Simulation summary

Compound & Space group & Case & Functional & Remark & Result \\
\hline
HfCr6P4 & P-6m2 & - & vdW-DF3-opt1 & - & density of states within about 0.4 eV of the Fermi level 1.060 states/eV per atom \\
Cr₂CN & P-6m2 & - & r2SCAN meta-GGA & - & density of states within about 0.4 eV of the Fermi level 0.506 states/eV per atom \\
Y2HfScZn12 & P-6m2 & - & WC & - & density of states within about 0.4 eV of the Fermi level 0.459 states/eV per atom \\
Ta₈SeS₃ & I4mm & at 6 GPa & DFT-LDA & - & density of states within about 0.4 eV of the Fermi level 0.499 states/eV per atom \\
UAu₂ & Cmmm & +1% biaxial strain in the (001) plane & DFT-LDA & - & density of states within about 0.4 eV of the Fermi level 1.666 states/eV per atom; energy relative to the unstrained cell 3.798 meV/atom; mean in-plane stress, positive in tension 3.170 GPa \\
Ru4CoPtAl6 & P4/mmm & +1% biaxial strain in the (001) plane, other dimensions held & r2SCAN meta-GGA & - & density of states within about 0.4 eV of the Fermi level 0.579 states/eV per atom; mean in-plane stress, positive in tension 4.695 GPa \\
SrFeN₂ & Cmce & +2.25% biaxial strain in the (100) plane & vdW-DF-cx & - & density of states within about 0.4 eV of the Fermi level 0.617 states/eV per atom \\
SrFeRhAs2 & C2 & - & DFT (PBEsol) & doubtful: it relaxed to a cell whose proportions differ from the given one's by over 8% & density of states within about 0.4 eV of the Fermi level 0.522 states/eV per atom; energy relative to the I-4m2 order -27.18 meV/atom \\
YTi₃N₄ & P6₃/mmc & on the lattice of YHf3N4 & r2SCAN+SOC & - & density of states within about 0.4 eV of the Fermi level 0.465 states/eV per atom \\
PbAg₂SnS₄ & Imma & - & DFT (PBEsol) & - & density of states within about 0.4 eV of the Fermi level 0.280 states/eV per atom; energy relative to the I222 (form 1) structure 0.960 meV/atom \\
Ge₃Si₆C₅ & R3m & at 3 GPa & v2-sregTM & - & density of states within about 0.4 eV of the Fermi level 0.245 states/eV per atom \\
Pd₂AgCu₃ & I4/mmm & I4/mmm order with 56% unlike pairs & r2SCAN meta-GGA & - & density of states within about 0.4 eV of the Fermi level 0.266 states/eV per atom; energy relative to the P4/mmm order -6.347 meV/atom \\